Simulation summary

- Sc2PbB3 (P-6m2), (0001)-oriented surface: r2SCAN+rVV10 surface energy per unit area 0.6 J m⁻²
- CsRbKSnBS5 (P-1): r2SCAN+rVV10 formation energy per atom -1.1 eV per atom